{"compound": "C15 NbCo2", "space_group": "Fd-3m", "system": "+3% uniaxial strain along [111], other dimensions held", "method": "r2SCAN meta-GGA", "avg. NN distance rNN [Å]": 2.505, "minimum first-shell coordination distance d_min of Nb [Å]": 2.773, "longest center-to-vertex distance in the Nb coordination polyhedron [Å]": 2.941}
{"compound": "Ge1 Sc1", "space_group": "Cmcm, No. 63", "system": "[001]–[100] shear strain: +3%", "method": "r2SCAN meta-GGA", "avg. NN distance rNN [Å]": 2.682, "minimum first-shell coordination distance d_min of Ge [Å]": 2.612, "longest center-to-vertex distance in the Ge coordination polyhedron [Å]": 3.037}
{"compound": "Al3 P2 Sb1", "space_group": "I-4m2, No. 119", "system": "biaxially strained by +2% in the (001) plane, cell otherwise fixed", "method": "r2SCAN meta-GGA", "avg. NN distance rNN [Å]": 2.473, "minimum first-shell coordination distance d_min of Sb [Å]": 2.637, "longest center-to-vertex distance in the Sb coordination polyhedron [Å]": 2.637}
{"compound": "BeMgSi2As4", "space_group": "I-42m", "system": "on the lattice of BeMgGe2As4", "method": "r2SCAN meta-GGA", "avg. NN distance rNN [Å]": 2.362, "average Si-site bond length (4 nearest neighbors) [Å]": 2.436}
{"compound": "In5Ga2As7", "space_group": "R3m", "system": "on the lattice of In5Ga2P7", "method": "r2SCAN meta-GGA", "avg. NN distance rNN [Å]": 2.482, "average As-site bond length (4 nearest neighbors) [Å]": 2.506}
{"compound": "Ge1 O8 Zr3", "space_group": "I-42m, No. 121", "system": "[001]–[110] shear strain: +0.75%", "method": "r2SCAN meta-GGA", "avg. NN distance rNN [Å]": 1.943, "minimum first-shell coordination distance d_min of O [Å]": 1.775, "longest center-to-vertex distance in the O coordination polyhedron [Å]": 2.184}
{"compound": "Au2 La1 Si1 Zn1", "space_group": "I-4m2, No. 119", "system": "in the LaAu2ZnAl lattice", "method": "r2SCAN meta-GGA", "avg. NN distance rNN [Å]": 2.731, "average Si-site bond length (4 nearest neighbors) [Å]": 2.575}
{"compound": "Pd1 Ru1 Y2 Zn1", "space_group": "Imm2, No. 44", "system": "in the Y2RuNiZn lattice", "method": "r2SCAN meta-GGA", "avg. NN distance rNN [Å]": 2.652, "average Pd-site bond length (10 nearest neighbors) [Å]": 2.837}